Relaxed structures from a DFT study of W on Si's site at the 90° Shockley partial in Si (Fd-3m)

They can include metastable forms and reference structures, such as a clean host or a free molecule. Learned potentials proposed many of the starting structures, and made any amorphous part.

The defect in the dipole's cell (Si575W, charge -2), relaxed in r2SCAN:
576
Lattice="18.8433 -18.9121 -0.0004 21.0148 18.9121 -0.0003 0 0 15.3992" pbc="T T T"
Si 16.461 -12.981 0.035
Si 23.083 -12.991 0.042
Si 18.675 -12.195 0.032
Si 25.257 -12.158 0.04
Si 11.933 -9.837 0.023
Si 18.643 -9.835 -0.001
Si 25.229 -9.822 -0.002
Si 7.473 -6.643 0.04
Si 9.705 -5.773 0.04
Si 30.739 3.394 0.042
Si 30.725 5.809 0.029
Si 32.955 6.678 0.035
Si 26.26 9.052 0.002
Si 21.785 9.853 -0.002
Si 28.494 9.87 0.023
Si 15.164 12.171 0.032
Si 21.75 12.214 0.03
Si 17.339 13 0.029
Si 23.964 13.004 0.038
Si 21 -16.15 0.083
Si 16.558 -15.341 0.066
Si 9.694 -3.357 0.06
Si 31.836 -2.93 0.076
Si 5.061 -2.743 0.09
Si 37.961 -0.388 0.131
Si 35.365 2.768 0.072
Si 8.64 2.888 0.121
Si 4.335 3.567 0.089
Si 17.24 15.351 0.073
Si 23.865 15.364 0.072
Si 19.415 16.163 0.073
Si 4.72 -0.389 0.225
Si 2.463 0.402 0.155
Si 35.721 0.413 0.169
Si 31.51 -0.638 0.342
Si 9.092 0.608 0.499
Si 29.337 -0.567 1.31
Si 11.351 0.611 1.467
Si 15.761 -0.392 1.724
Si 26.451 -3.558 1.842
Si 13.153 -3.463 1.836
Si 15.456 -2.736 1.838
Si 22.487 -0.386 1.809
Si 18.023 0.394 1.784
Si 24.785 0.381 1.815
Si 18.294 2.744 1.834
Si 11.771 2.896 1.8
Si 20.532 3.547 1.847
Si 13.985 3.59 1.821
Si 15.3 -9.827 1.926
Si 21.951 -9.84 1.924
Si 28.519 -9.8 1.881
Si 10.817 -9.01 1.949
Si 17.532 -9.046 1.919
Si 24.148 -9.029 1.918
Si 30.729 -6.775 1.883
Si 17.568 -6.683 1.886
Si 24.177 -6.682 1.886
Si 19.802 -5.893 1.883
Si 26.382 -5.901 1.867
Si 13.089 -5.843 1.884
Si 19.922 -3.534 1.853
Si 28.646 -2.796 1.895
Si 22.162 -2.731 1.855
Si 25.013 2.734 1.856
Si 27.318 3.437 1.882
Si 27.36 5.835 1.896
Si 14.052 5.929 1.858
Si 20.637 5.908 1.877
Si 29.606 6.644 1.946
Si 16.257 6.703 1.877
Si 22.872 6.698 1.886
Si 9.686 6.795 1.873
Si 16.278 9.048 1.911
Si 29.611 9.046 1.946
Si 22.901 9.062 1.917
Si 11.9 9.817 1.881
Si 18.475 9.855 1.917
Si 25.132 9.851 1.927
Si 17.688 -16.139 2.002
Si 19.886 -15.347 2.002
Si 13.1 -13.002 1.963
Si 19.786 -12.99 1.964
Si 15.324 -12.198 1.954
Si 21.985 -12.195 1.961
Si 10.828 -6.607 1.953
Si 32.911 -5.973 1.964
Si 6.316 -5.877 1.971
Si 32.848 -3.644 2.034
Si 6.242 -3.505 2.004
Si 34.983 -2.759 2.002
Si 8.462 -2.639 2.018
Si 31.969 2.672 1.986
Si 5.432 2.766 2.024
Si 34.182 3.536 1.982
Si 7.564 3.656 2.034
Si 7.507 5.987 1.97
Si 18.435 12.21 1.953
Si 25.105 12.223 1.957
Si 20.632 13.006 1.959
Si 20.526 15.363 1.996
Si 22.722 16.155 2.004
Si 1.392 -0.397 2.078
Si 34.675 -0.403 2.107
Si 38.999 0.41 2.071
Si 32.431 0.334 2.234
Si 5.79 0.417 2.172
Si 8.072 -0.303 2.362
W 28.486 0.212 3.441
Si 12.388 -0.297 3.454
Si 14.681 0.401 3.627
Si 19.103 -0.396 3.711
Si 25.995 -0.413 3.698
Si 21.359 0.404 3.713
Si 15 2.746 3.738
Si 10.771 3.749 3.748
Si 18.639 -9.84 3.849
Si 25.224 -9.827 3.847
Si 14.18 -9.028 3.846
Si 20.854 -9.048 3.844
Si 27.42 -9.048 3.807
Si 14.206 -6.651 3.813
Si 20.89 -6.69 3.812
Si 27.42 -6.727 3.796
Si 29.634 -6.04 3.801
Si 16.461 -5.891 3.805
Si 23.105 -5.886 3.808
Si 29.644 -3.733 3.794
Si 16.562 -3.529 3.767
Si 23.228 -3.532 3.783
Si 18.824 -2.746 3.769
Si 25.445 -2.725 3.77
Si 12.031 -2.639 3.753
Si 28.507 2.628 3.819
Si 21.624 2.757 3.767
Si 17.222 3.538 3.761
Si 23.889 3.541 3.77
Si 17.326 5.895 3.796
Si 23.982 5.906 3.805
Si 10.779 6.054 3.786
Si 12.997 6.736 3.785
Si 19.542 6.699 3.805
Si 26.237 6.673 3.812
Si 12.999 9.056 3.803
Si 19.57 9.058 3.837
Si 26.26 9.057 3.845
Si 15.194 9.837 3.84
Si 21.785 9.852 3.845
Si 21 -16.152 3.934
Si 16.542 -15.348 3.919
Si 16.452 -12.987 3.886
Si 23.081 -12.994 3.892
Si 18.668 -12.201 3.883
Si 25.255 -12.161 3.889
Si 11.944 -9.82 3.873
Si 7.476 -6.646 3.891
Si 9.707 -5.773 3.89
Si 9.696 -3.358 3.909
Si 31.723 -2.77 3.906
Si 5.061 -2.744 3.94
Si 35.344 2.76 3.925
Si 30.767 3.459 3.884
Si 4.335 3.565 3.939
Si 30.754 5.849 3.874
Si 32.971 6.703 3.883
Si 28.497 9.867 3.873
Si 15.158 12.172 3.881
Si 21.75 12.213 3.878
Si 17.331 13.005 3.881
Si 23.965 13.003 3.886
Si 17.23 15.358 3.923
Si 23.864 15.363 3.921
Si 19.406 16.164 3.927
Si 31.001 -0.48 3.964
Si 37.923 -0.39 4.004
Si 2.464 0.401 4.009
Si 35.662 0.4 4.049
Si 8.642 2.887 3.971
Si 4.721 -0.39 4.076
Si 9.097 0.607 4.349
Si 11.356 0.612 5.315
Si 24.699 0.377 5.544
Si 28.628 -0.723 5.556
Si 15.76 -0.39 5.573
Si 22.433 -0.387 5.631
Si 18.021 0.393 5.63
Si 11.773 2.897 5.648
Si 28.518 -9.804 5.728
Si 30.73 -6.797 5.725
Si 17.561 -6.689 5.735
Si 24.157 -6.706 5.739
Si 19.794 -5.899 5.731
Si 26.362 -5.945 5.727
Si 13.089 -5.843 5.734
Si 26.426 -3.612 5.702
Si 13.153 -3.463 5.686
Si 19.907 -3.539 5.698
Si 15.456 -2.735 5.687
Si 22.142 -2.735 5.692
Si 18.292 2.744 5.682
Si 24.993 2.73 5.681
Si 20.529 3.548 5.691
Si 27.285 3.497 5.673
Si 13.987 3.59 5.67
Si 14.053 5.928 5.706
Si 20.636 5.908 5.725
Si 27.344 5.874 5.741
Si 16.258 6.701 5.725
Si 22.87 6.7 5.731
Si 9.686 6.792 5.722
Si 11.902 9.801 5.728
Si 17.683 -16.142 5.849
Si 13.083 -13.017 5.813
Si 19.781 -12.996 5.813
Si 15.311 -12.209 5.806
Si 21.98 -12.203 5.811
Si 21.943 -9.85 5.774
Si 15.292 -9.836 5.776
Si 17.525 -9.053 5.769
Si 10.817 -9.011 5.8
Si 24.139 -9.048 5.77
Si 10.829 -6.607 5.805
Si 6.317 -5.877 5.82
Si 32.888 -5.942 5.789
Si 32.805 -3.596 5.817
Si 28.673 -3.019 5.777
Si 34.951 -2.75 5.842
Si 31.927 2.664 5.829
Si 34.157 3.517 5.84
Si 7.506 5.984 5.819
Si 29.603 6.643 5.793
Si 16.278 9.046 5.758
Si 29.612 9.045 5.8
Si 22.9 9.064 5.765
Si 18.474 9.855 5.765
Si 25.131 9.851 5.773
Si 18.433 12.211 5.799
Si 25.105 12.223 5.805
Si 20.632 13.005 5.807
Si 20.524 15.361 5.842
Si 19.882 -15.351 5.851
Si 6.243 -3.505 5.853
Si 8.464 -2.64 5.868
Si 1.39 -0.399 5.927
Si 34.459 -0.42 5.925
Si 38.996 0.408 5.919
Si 5.433 2.765 5.873
Si 7.564 3.654 5.884
Si 22.721 16.154 5.852
Si 32.087 0.276 5.961
Si 5.794 0.416 6.021
Si 8.076 -0.303 6.211
Si 12.389 -0.296 7.305
Si 25.601 -0.404 7.54
Si 27.827 0.341 7.472
Si 14.681 0.402 7.477
Si 16.557 -3.534 7.618
Si 23.187 -3.543 7.627
Si 25.404 -2.76 7.614
Si 18.819 -2.748 7.62
Si 12.032 -2.638 7.604
Si 19.094 -0.396 7.563
Si 21.348 0.407 7.561
Si 14.999 2.747 7.589
Si 28.358 2.668 7.611
Si 21.617 2.759 7.615
Si 17.222 3.536 7.61
Si 23.881 3.542 7.606
Si 10.772 3.749 7.598
Si 17.327 5.892 7.644
Si 10.78 6.054 7.636
Si 12.999 6.733 7.637
Si 16.448 -12.992 7.735
Si 23.079 -12.998 7.742
Si 18.664 -12.206 7.733
Si 25.254 -12.169 7.74
Si 11.927 -9.844 7.723
Si 18.634 -9.845 7.699
Si 25.221 -9.837 7.699
Si 20.848 -9.054 7.695
Si 27.419 -9.068 7.661
Si 14.167 -9.044 7.697
Si 27.42 -6.752 7.652
Si 14.198 -6.662 7.663
Si 20.878 -6.696 7.662
Si 7.475 -6.643 7.741
Si 29.65 -6.122 7.671
Si 16.454 -5.897 7.655
Si 23.09 -5.897 7.659
Si 9.707 -5.773 7.74
Si 29.674 -3.835 7.698
Si 30.708 3.374 7.737
Si 30.708 5.795 7.73
Si 23.977 5.909 7.651
Si 19.541 6.698 7.653
Si 26.228 6.69 7.664
Si 32.941 6.666 7.734
Si 13.001 9.052 7.655
Si 19.57 9.058 7.685
Si 26.254 9.069 7.699
Si 15.19 9.848 7.679
Si 21.785 9.852 7.693
Si 28.495 9.87 7.723
Si 15.149 12.188 7.707
Si 21.75 12.213 7.725
Si 17.327 13.009 7.724
Si 23.965 13.002 7.734
Si 20.999 -16.154 7.782
Si 16.538 -15.354 7.766
Si 9.697 -3.357 7.76
Si 31.766 -2.88 7.798
Si 5.062 -2.745 7.788
Si 37.871 -0.395 7.818
Si 35.58 0.386 7.838
Si 35.337 2.755 7.767
Si 8.643 2.888 7.821
Si 4.334 3.563 7.788
Si 17.218 15.363 7.759
Si 23.866 15.362 7.768
Si 19.397 16.164 7.766
Si 4.724 -0.391 7.923
Si 2.468 0.4 7.853
Si 31.24 -0.601 8.089
Si 9.098 0.608 8.2
Si 29.032 -0.639 9.162
Si 11.357 0.612 9.166
Si 15.758 -0.391 9.425
Si 26.421 -3.602 9.54
Si 13.152 -3.465 9.536
Si 28.634 -2.919 9.542
Si 15.455 -2.736 9.538
Si 22.369 -0.384 9.512
Si 18.02 0.394 9.486
Si 24.602 0.417 9.483
Si 18.29 2.744 9.534
Si 24.96 2.759 9.545
Si 11.773 2.897 9.499
Si 20.527 3.549 9.544
Si 27.261 3.501 9.545
Si 13.988 3.59 9.522
Si 15.292 -9.836 9.625
Si 21.943 -9.849 9.624
Si 28.52 -9.811 9.584
Si 17.524 -9.053 9.619
Si 10.813 -9.015 9.649
Si 24.14 -9.045 9.619
Si 30.747 -6.824 9.6
Si 17.558 -6.69 9.586
Si 24.16 -6.702 9.586
Si 19.79 -5.901 9.584
Si 26.365 -5.938 9.57
Si 13.087 -5.845 9.584
Si 19.898 -3.541 9.553
Si 22.131 -2.738 9.551
Si 14.053 5.929 9.56
Si 20.634 5.909 9.575
Si 27.332 5.879 9.589
Si 29.594 6.637 9.647
Si 16.259 6.702 9.57
Si 22.868 6.7 9.581
Si 9.687 6.786 9.575
Si 16.278 9.048 9.598
Si 29.608 9.043 9.649
Si 22.898 9.064 9.615
Si 11.91 9.78 9.592
Si 18.474 9.854 9.612
Si 25.128 9.858 9.627
Si 18.433 12.21 9.642
Si 17.683 -16.143 9.694
Si 19.882 -15.352 9.698
Si 13.086 -13.014 9.663
Si 19.781 -12.996 9.662
Si 15.313 -12.207 9.655
Si 21.98 -12.203 9.661
Si 10.827 -6.609 9.654
Si 32.913 -5.981 9.653
Si 6.316 -5.876 9.67
Si 32.855 -3.646 9.706
Si 6.243 -3.505 9.703
Si 34.982 -2.758 9.705
Si 8.464 -2.639 9.717
Si 38.977 0.404 9.734
Si 31.944 2.662 9.689
Si 5.433 2.764 9.723
Si 34.168 3.524 9.685
Si 7.564 3.652 9.734
Si 7.506 5.982 9.671
Si 25.103 12.227 9.656
Si 20.631 13.005 9.652
Si 20.523 15.362 9.684
Si 22.72 16.153 9.696
Si 1.379 -0.401 9.758
Si 34.582 -0.412 9.827
Si 5.794 0.415 9.869
Si 32.291 0.31 9.958
Si 8.075 -0.303 10.061
Si 28.046 0.316 11.145
Si 12.388 -0.297 11.156
Si 25.752 -0.394 11.337
Si 14.683 0.401 11.331
Si 19.08 -0.396 11.428
Si 21.325 0.412 11.445
Si 15.001 2.746 11.441
Si 28.396 2.662 11.448
Si 10.771 3.747 11.449
Si 18.638 -9.839 11.549
Si 25.225 -9.83 11.548
Si 27.422 -9.056 11.509
Si 14.169 -9.041 11.547
Si 20.854 -9.047 11.544
Si 14.198 -6.66 11.513
Si 20.886 -6.689 11.512
Si 27.424 -6.736 11.498
Si 29.642 -6.058 11.498
Si 16.454 -5.897 11.507
Si 23.101 -5.887 11.507
Si 29.65 -3.753 11.485
Si 16.555 -3.534 11.47
Si 23.206 -3.53 11.476
Si 18.816 -2.749 11.476
Si 25.428 -2.74 11.457
Si 12.031 -2.639 11.454
Si 21.608 2.763 11.473
Si 17.223 3.539 11.463
Si 23.869 3.554 11.479
Si 17.326 5.897 11.495
Si 23.97 5.917 11.509
Si 10.78 6.051 11.489
Si 12.999 6.73 11.495
Si 19.542 6.698 11.506
Si 26.223 6.69 11.518
Si 13.004 9.049 11.521
Si 19.57 9.057 11.535
Si 26.253 9.069 11.549
Si 15.201 9.825 11.532
Si 21.785 9.851 11.545
Si 21 -16.153 11.629
Si 16.55 -15.345 11.614
Si 16.455 -12.985 11.584
Si 23.081 -12.995 11.591
Si 18.67 -12.199 11.582
Si 25.255 -12.163 11.589
Si 11.929 -9.841 11.573
Si 7.474 -6.644 11.591
Si 9.706 -5.773 11.59
Si 9.696 -3.358 11.61
Si 31.782 -2.893 11.647
Si 5.059 -2.744 11.636
Si 35.354 2.764 11.619
Si 30.729 3.387 11.59
Si 4.334 3.564 11.637
Si 30.717 5.804 11.581
Si 32.949 6.672 11.584
Si 28.494 9.869 11.574
Si 15.172 12.155 11.564
Si 21.749 12.213 11.574
Si 17.341 12.999 11.577
Si 23.963 13.003 11.586
Si 17.246 15.353 11.617
Si 23.863 15.363 11.618
Si 19.419 16.162 11.62
Si 37.94 -0.391 11.679
Si 2.46 0.399 11.69
Si 35.69 0.407 11.713
Si 8.642 2.887 11.672
Si 4.717 -0.39 11.766
Si 31.329 -0.608 11.981
Si 9.095 0.607 12.05
Si 29.088 -0.605 12.982
Si 11.354 0.611 13.017
Si 15.757 -0.391 13.282
Si 22.44 -0.382 13.346
Si 18.017 0.395 13.35
Si 24.711 0.402 13.305
Si 28.52 -9.803 13.432
Si 30.73 -6.772 13.443
Si 17.564 -6.685 13.436
Si 24.171 -6.689 13.435
Si 19.798 -5.895 13.433
Si 26.376 -5.916 13.418
Si 13.087 -5.844 13.434
Si 26.449 -3.575 13.388
Si 13.152 -3.464 13.387
Si 19.91 -3.536 13.402
Si 28.665 -2.88 13.387
Si 15.455 -2.736 13.391
Si 22.148 -2.731 13.399
Si 18.29 2.746 13.388
Si 24.985 2.752 13.391
Si 11.773 2.896 13.35
Si 20.528 3.549 13.405
Si 27.282 3.491 13.388
Si 13.988 3.587 13.374
Si 14.055 5.925 13.413
Si 20.635 5.909 13.431
Si 27.341 5.871 13.432
Si 16.259 6.701 13.426
Si 22.869 6.7 13.443
Si 9.687 6.792 13.424
Si 11.899 9.818 13.438
Si 17.693 -16.138 13.545
Si 19.889 -15.347 13.548
Si 13.096 -13.005 13.513
Si 19.787 -12.99 13.512
Si 15.322 -12.2 13.504
Si 21.985 -12.196 13.51
Si 15.297 -9.83 13.475
Si 21.95 -9.842 13.473
Si 10.815 -9.013 13.499
Si 17.529 -9.048 13.469
Si 24.146 -9.034 13.468
Si 10.828 -6.608 13.504
Si 32.925 -6.004 13.494
Si 6.314 -5.875 13.52
Si 32.88 -3.683 13.538
Si 34.997 -2.762 13.548
Si 31.966 2.675 13.542
Si 34.186 3.535 13.537
Si 7.507 5.986 13.52
Si 29.599 6.64 13.497
Si 16.281 9.046 13.459
Si 29.61 9.045 13.498
Si 22.898 9.064 13.469
Si 18.477 9.852 13.466
Si 25.13 9.85 13.482
Si 18.439 12.206 13.499
Si 25.103 12.223 13.508
Si 20.636 13.004 13.506
Si 20.53 15.36 13.541
Si 6.24 -3.504 13.552
Si 8.461 -2.639 13.567
Si 1.403 -0.397 13.615
Si 39.017 0.413 13.598
Si 5.431 2.765 13.572
Si 7.563 3.655 13.584
Si 22.726 16.155 13.551
Si 34.66 -0.406 13.663
Si 5.785 0.416 13.718
Si 32.403 0.335 13.788
Si 8.069 -0.303 13.91
Si 12.384 -0.297 15.007
Si 28.093 0.338 14.98
Si 25.801 -0.383 15.215
Si 14.675 0.4 15.181
Si 27.43 -6.721 15.347
Si 16.563 -3.531 15.32
Si 23.221 -3.521 15.326
Si 18.828 -2.746 15.325
Si 25.444 -2.726 15.306
Si 12.029 -2.639 15.304
Si 19.118 -0.396 15.273
Si 21.384 0.402 15.29
Si 14.999 2.744 15.291
Si 28.41 2.674 15.303
Si 21.63 2.756 15.323
Si 17.22 3.539 15.314
Si 23.897 3.534 15.337
Si 10.77 3.749 15.298
Si 17.326 5.896 15.348
Si 10.779 6.054 15.337
Si 12.997 6.739 15.338
Si 14.173 -9.037 15.396
Si 20.858 -9.042 15.394
Si 27.426 -9.044 15.358
Si 14.203 -6.657 15.363
Si 20.894 -6.683 15.361
Si 29.637 -6.006 15.359
Si 16.459 -5.893 15.356
Si 23.109 -5.878 15.356
Si 29.658 -3.685 15.366
Si 23.984 5.901 15.361
Si 19.541 6.699 15.358
Si 26.24 6.665 15.376
Si 12.999 9.061 15.359
Si 19.571 9.058 15.388
Si 15.196 9.837 15.389
